According to RPBE//rev-vdW-DF2, cyclo[C(O)CH<sub>2</sub>CH<sub>2</sub>CHCHCH<sub>2</sub>CH<sub>2</sub>CH](ads) on Cu(111) (remark: the same calculation in rev-vdW-DF2 missed its lab check) has a formation energy (against H2O(g), CH4(g) and H2(g)) of 11.01 eV.
At the HSE06 hybrid DFT level, self-trapped holes (a peroxide at charge +2) in amorphous In-Zn oxide (In:Zn = 1:3) (on atoms within a few Å of an O site at the top of the valence band, originally bonded to Zn at 1.98 Å, Zn at 1.98 Å, In at 2.07 Å, Zn at 2.14 Å, Fermi level at the conduction band minimum, against the perfect film) (remark: a learned potential made the glass; not checked against measurements, and a related check on crystals missed; a single hole may be bound too weakly; one site in one model) shows a formation energy (charge +1) of 1.72 eV.